DFT results

Formula, Symmetry, Method, Theoretical Eg [eV]
Cu2HgSiSTe3, "Cm, monoclinic", GGA-PBEsol, 0.00
Pd4Cd5, "C2/m, monoclinic", r²SCAN, 0.00